Au$_{5}$Mg [Cmmm, orthorhombic] by r2SCAN -> average volume per atom 17 A^3/atom
CuBiSe$_{2}$ [Pnma, orthorhombic] by r2SCAN+rVV10 -> average volume per atom 25 A^3/atom
Ti$_{2}$NH [P3m1, trigonal] by r2SCAN -> average volume per atom 10 A^3/atom
Li15Cu8Si6 [P-3] by BEEF-vdW -> average volume per atom 14 A^3/atom
Ga$_{2}$MgTe$_{4}$ [I-4, tetragonal] by r2SCAN -> average volume per atom 33 A^3/atom
SrAc2S2F4 [I4/mmm] by r2SCAN+rVV10 -> average volume per atom 19 A^3/atom
Hf$_{3}$SrRa$_{2}$O$_{9}$ [Fmmm, orthorhombic] by r2SCAN -> average volume per atom 15 A^3/atom
AuY$_{2}$RbTe$_{4}$ [Cmcm, orthorhombic] by r2SCAN -> average volume per atom 33 A^3/atom
RbNa2AgO2 [Pnnm] by r2SCAN -> average volume per atom 19 A^3/atom
AlSiP [Imm2] by HSE06 -> average volume per atom 21 A^3/atom
CuAuS [Cmcm] by HSE06 -> average volume per atom 19 A^3/atom
LiBH$_{4}$ [P3m1, trigonal] by PBE -> average volume per atom 13 A^3/atom